Calculated properties

Within DFT-PBEsol, trigonal ordered Cd₀.₅Hg₀.₅S (space group P3m1, No. 156) (+1.5% biaxial strain in the (0001) plane) is found to have a lattice strain Δd/d0 of the (0001) planes of -1.405 %.
Within DFT-PBE, rhombohedral ZrTa₄C₅ (space group R3̄m, No. 166) (-3% biaxial strain in the (0001) plane) is found to have a lattice strain Δd/d0 of the (0001) planes of 2.146 %.
rhombohedral LiBiO₃ (space group R3̄c, No. 167) (-2% biaxial strain in the (0001) plane) was studied in DFT-PBEsol, where its lattice strain Δd/d0 of the (0001) planes equals 1.976 %.
Within DFT-PBEsol, rhombohedral MnSbO₃ (space group R3m, No. 160) (-3% biaxial strain in the (0001) plane) is found to have a lattice strain Δd/d0 of the (0001) planes of 2.273 %.
trigonal Y₃Sc₂AlN₆ (space group P3m1, No. 156) (-3% biaxial strain in the (0001) plane) was studied in DFT-PBE, where its lattice strain Δd/d0 of the (0001) planes equals 1.367 %.
Mo2SSe2Te (space group P3m1) (-0.75% biaxial strain in the (0001) plane) was studied in PBE+D3(BJ), where its lattice strain Δd/d0 of the (0001) planes equals 0.301 %.
Within DFT-PBEsol, trigonal Sc₂YN₃ (space group P3̄m1, No. 164) (+1% biaxial strain in the (0001) plane) is found to have a lattice strain Δd/d0 of the (0001) planes of -0.477 %.
hexagonal Fe₆SnAs (space group P6̄m2, No. 187) (-3% biaxial strain in the (0001) plane) was studied in DFT-PBE, where its lattice strain Δd/d0 of the (0001) planes equals 2.286 %.
CaCu5-type SrCu5 (space group P6/mmm) (-3% biaxial strain in the (0001) plane) was studied in DFT-PBEsol, where its lattice strain Δd/d0 of the (0001) planes equals 3.058 %.
Within rVV10, rhombohedral VCl₃ (space group R3̄, No. 148) (+1% biaxial strain in the (0001) plane) (remark: not the ground state) is found to have a lattice strain Δd/d0 of the (0001) planes of -0.444 %.
Within PBE+D3(BJ), trigonal ordered In₀.₇₅Ga₀.₂₅Se₀.₇₅S₀.₂₅ (space group P3m1, No. 156) (-1.5% biaxial strain in the (0001) plane) is found to have a lattice strain Δd/d0 of the (0001) planes of 0.898 %.
Within DFT-PBEsol, hexagonal W₂MoN₃ (space group P6̄m2, No. 187) (-1% biaxial strain in the (0001) plane) is found to have a lattice strain Δd/d0 of the (0001) planes of 0.656 %.
gamma-GaSe (space group R3m, No. 160) (+1.5% biaxial strain in the (0001) plane) was studied in PBE+D3(BJ), where its lattice strain Δd/d0 of the (0001) planes equals -1.010 %.
Ti2S3Te (space group P3m1) (-2% biaxial strain in the (0001) plane) was studied in PBE+D3(BJ), where its lattice strain Δd/d0 of the (0001) planes equals 0.769 %.
rhombohedral GaAl₆N₇ (space group R3m, No. 160) (+0.5% biaxial strain in the (0001) plane) was studied in DFT-PBEsol, where its lattice strain Δd/d0 of the (0001) planes equals -0.190 %.
Within PBE+D3(BJ), trigonal Zn₂NCl (space group P3m1, No. 156) (+1% biaxial strain in the (0001) plane) is found to have a lattice strain Δd/d0 of the (0001) planes of -0.492 %.
trigonal ScLuO₃ (space group P3m1, No. 156) (+3.6% biaxial strain in the (0001) plane) was studied in DFT-PBE, where its lattice strain Δd/d0 of the (0001) planes equals -4.071 %.
Ga4TeSeS2 (space group P3m1) (+0.8% biaxial strain in the (0001) plane) was studied in PBE+D3(BJ), where its lattice strain Δd/d0 of the (0001) planes equals -0.479 %.
hcp Al (space group P63/mmc) (-2.4% biaxial strain in the (0001) plane) was studied in DFT-PBE, where its lattice strain Δd/d0 of the (0001) planes equals 2.543 %.
rhombohedral ScZnInO₄ (space group R3m, No. 160) (+3% biaxial strain in the (0001) plane) was studied in DFT-PBEsol, where its lattice strain Δd/d0 of the (0001) planes equals -2.741 %.
Within DFT-PBEsol, hexagonal TiWN₂ (space group P6̄m2, No. 187) (+1% biaxial strain in the (0001) plane) is found to have a lattice strain Δd/d0 of the (0001) planes of -0.645 %.
TaNb3C3 (space group R3m) (+1.5% biaxial strain in the (0001) plane) was studied in DFT-PBE, where its lattice strain Δd/d0 of the (0001) planes equals -0.971 %.
hexagonal MoSeTe (space group P6̄m2, No. 187) (+2% biaxial strain in the (0001) plane) was studied in PBE+D3(BJ), where its lattice strain Δd/d0 of the (0001) planes equals -0.853 %.
Within DFT-r2SCAN, trigonal Nb₆CN₂ (space group P3̄m1, No. 164) (-3% biaxial strain in the (0001) plane) is found to have a lattice strain Δd/d0 of the (0001) planes of 2.762 %.
rhombohedral Ti₂CN (space group R3̄m, No. 166) (-1% biaxial strain in the (0001) plane) was studied in DFT-PBE, where its lattice strain Δd/d0 of the (0001) planes equals 0.577 %.
trigonal ordered Ta₁.₅Nb₀.₅VN₃ (space group P321, No. 150) (+0.8% biaxial strain in the (0001) plane) was studied in DFT-PBEsol, where its lattice strain Δd/d0 of the (0001) planes equals -0.355 %.
trigonal ordered In₀.₅Ga₀.₅P₀.₅Sb₀.₅ (space group P3m1, No. 156) (+1.6% biaxial strain in the (0001) plane) was studied in DFT-PBE, where its lattice strain Δd/d0 of the (0001) planes equals -0.727 %.
Within rev-vdW-DF2, hexagonal ordered W₀.₅Mo₀.₅Te₂ (space group P6̄m2, No. 187) (+0.8% biaxial strain in the (0001) plane) is found to have a lattice strain Δd/d0 of the (0001) planes of -0.394 %.
hexagonal Ba₂H₃NO₆ (space group P6̄2m, No. 189) (+2.4% biaxial strain in the (0001) plane) was studied in DFT-PBEsol, where its lattice strain Δd/d0 of the (0001) planes equals -1.438 %.
Within DFT-PBE, trigonal ordered Cd₀.₂₅Hg₀.₂₅Zn₀.₅S (space group P3m1, No. 156) (-1% biaxial strain in the (0001) plane) is found to have a lattice strain Δd/d0 of the (0001) planes of 0.692 %.
Within DFT-PBE, EuZn2CSe (space group P3m1) (-1% biaxial strain in the (0001) plane) is found to have a lattice strain Δd/d0 of the (0001) planes of 0.719 %.
Within DFT-PBEsol, rhombohedral C₃Si₂ (space group R3m, No. 160) (+0.5% biaxial strain in the (0001) plane) is found to have a lattice strain Δd/d0 of the (0001) planes of -0.112 %.